First-principles data

## V₆PtNi [#200]
HSE06 results
density of states within about 0.4 eV of the Fermi level: 0.835 states/eV per atom

## Ba4La4SbAs3 [Amm2]
r²SCAN results
formation energy: -1.10 eV per atom

## V4AgS8 [I-4m2], (001) surface, 4.8 Å film
PBEsol results
surface energy: 0.39 J/m²

## CuTaVO₆ [#1]
PET-OMat-S (machine-learned potential) results
remark: not the ground state; doubtful: the cell and its end members may not have kept one structure
energy of mixing from CuV2O6 and CuTa2O6 in the P-1 structure: 23.83 meV/atom

## Cd₈SSeTe₆ [#160], neutral cadmium self-interstitial, 48-atom supercell, referenced to the pure elements
PET-OMAD-S (machine-learned potential) results
formation energy: 1.51 eV

## BaYCuSe₃ [#11]
PBEsol results
volume: 26.0 Å³ per atom

## hcp Y [#194]
HSE06 results
density of states within about 0.4 eV of the Fermi level: 1.436 states/eV per atom

## Sb₂Ge₂O₇ [#12]
revTPSS results
remark: doubtful: it includes the strain energy of another functional's geometry
formation energy: -1.38 eV per atom

## TiCuAl₂ (112̄0) surface [#166], 5.6-Å-thick slab
r2SCAN+D3(BJ) results
density of states within about 0.2 eV of the Fermi level: 0.658 states/eV per atom

## Mg₃Zn₄S₇ [#8], neutral zinc monovacancy (site 2 of 4), supercell of 42 atoms
r²SCAN results
mean outward shift of the defect site's first shell of neighbours: 0.020 Å
largest shift of a host atom: 0.102 Å

## ordered Hf₁.₅Zr₀.₅Mn [#123], neutral antisite manganese on the hafnium sublattice (14-fold site), supercell of 24 atoms
r²SCAN results
density of states within about 0.4 eV of the Fermi level: 1.192 states/eV per atom
spin polarisation near the Fermi level: -33.47 %
largest spin moment on one atom: 3.682 μB

## PtCoNiCu₃ [#8]
MS0 results
net magnetic moment: 0.51 μB per atom

## A15 Mo3Pt [Pm-3n]
r²SCAN results
lattice constant a: 4.989 Å
density: 12.91 g/cm³
mean distance to the nearest neighbour: 2.568 Å
mean distance from Mo to its 14 nearest neighbours: 2.899 Å
experiment: a = 4.989 Å (A15)

## NaCaClBr₂ [#63]
HSE06 results
volume: 28.5 Å³ per atom

## Te₂As₂S [#2], two-dimensional (2D) nanosheet, thickness of 2 layers
LDA results
electron affinity: 5.15 eV

## HfGe₂ (100) surface [#63], 7.6-Å-thick slab
PBEsol results
work function: 4.58 eV